Crystal  Symmetry  Case  Functional  Remark  Theoretical minimum direct band gap [eV]  observed
GaAl2As3  P3m1  on the lattice of GaAl2P3  GW (G0W0 from PBE)  -  2.356  -
chalcopyrite MgSiP2  I-42d  -  LDA  -  1.244  band gap 2.03 eV (chalcopyrite, 298 K, pseudodirect, E perpendicular to c, photoconductivity)
B2NP  No. 187  -  LDA  -  0.344  -
B6P  R-3m  at 4.5 GPa  WC  -  2.389  -
Al6P5As  No. 115  -  PBE0@PBE  -  2.843  -
AsSb3Se3Te3  Cm  -  LDA  doubtful: the gap is so narrow that the bands may be crossed or inverted  0.305  -
Ge2O3  Cmcm  -  HSE06@PBE  -  3.446  -
ordered Mg0.75Hg0.25S0.25Te0.75  No. 156  -  PBE  -  0.563  -
TlF  Fm-3m  -  PBEsol  -  1.819  -
ScIn2GaO6  No. 146  -  PBE  -  2.374  -
ordered RbTa0.5Nb0.5O3  No. 25  at 20 GPa  PBEsol  -  1.903  -
bismuth(III) chloride  -  nanosheet  HSE06  -  4.303  -
Al5PAs3Sb  Imm2  +2.4% biaxial strain in the (001) plane  PBEsol  -  1.060  -
ordered In0.75Ga0.25Se  No. 156  -  HSE06@PBE  -  0.922  -
CaCdS2O8  No. 38  -1.2% uniaxial strain along [100]  HSE06@PBE  -  6.141  -
Y2InN3  No. 164  -  HSE06  -  3.094  -